First-principles data

compound & space group & case & theory & remark & result & lab value \\
\hline
LaRhGa3 & I4mm & - & HSE06 hybrid DFT & - & theoretical energy gap 0.00 eV & - \\
Sc$_5$Ag$_4$In(110) surface & No. 123 & 9.6 Å thick film & DFT (PBEsol) & - & electronic density of states near the Fermi level (within about 0.2 eV) 1.028 states/eV per atom & - \\
ordered Zr$_{0.5}$Ti$_{0.5}$Fe & No. 123 & - & DFT-LDA & doubtful & electronic density of states near the Fermi level (within about 0.4 eV) 0.685 states/eV per atom & - \\
In2Ge2O7 & Fd-3m & Co substituting for In, 1 in 8 & DFT (PBEsol) & - & substitution energy 3.38 eV & - \\
Cd$_2$Hg$_3$Zn$_2$Te$_7$ & No. 8 & neutral Te vacancy (site 2 of 7), 42-site supercell & HISS & doubtful & theoretical largest gap near E$_F$ 0.575 eV & - \\
YScO$_4$ & No. 8 & Y-site Ti, 12.5% Ti substitution & r2SCAN meta-GGA & - & cell length a 6.671 angstrom; cell length b 3.522 angstrom; lattice parameter c 5.916 angstrom; ⟨d⟩ from the doped site to its 7 NNs 2.069 angstrom; change in average atomic volume -1.814 % & - \\
PdNi$_4$Cu$_4$(001) surface & No. 139 & 3.5 Å thick film & optPBE-vdW & - & net spin moment 0.29 μ_B/atom & - \\
Pb2CdSTe2 & P-3m1 & (11-20) surface, 8.7 Å film & DFT-LDA & - & ionisation energy 4.97 eV & - \\
ordered Cs$_{1.5}$Rb$_{0.5}$PdH$_4$ & No. 81 & - & SevenNet-l3i5 (machine-learned potential) & - & enthalpy of formation -0.27 eV per atom & - \\
stishovite (silica) & No. 136 & (100) facet, 10.5 Å thick film & r2SCAN meta-GGA & - & ionisation energy 9.04 eV & SiO2 (amorphous): ionisation energy = 9.4 eV \\
Sr$_5$Pt$_2$Sn & No. 69 & Pt-site Ni, 1-in-8 replacement & BEEF-vdW & - & electronic density of states near the Fermi level (within about 0.4 eV) 0.567 states/eV per atom & - \\
barium zinc oxysulfide & No. 29 & neutral Ba vacancy, 32-atom cell, chemical potentials of the pure elements & SevenNet-l3i5+D3(BJ) (machine-learned potential) & - & formation enthalpy 6.08 eV & - \\
HfSnPtS6 & P312 & sheet, 1 layer & EV93 & - & theoretical energy gap 1.97 eV & - \\
Rb$_2$NaRhBr$_6$ & No. 164 & - & r2SCAN meta-GGA & - & enthalpy of formation -1.51 eV per atom & - \\
CaY$_2$SnN & No. 123 & neutral B in an interstitial position, 30-atom cell, chemical potentials of the pure elements & DFT (PBEsol) & - & formation enthalpy 1.37 eV & - \\
PbMnBr$_4$ & No. 10 & - & r²SCAN+rVV10 & - & largest on-site spin moment 4.625 μ_B & - \\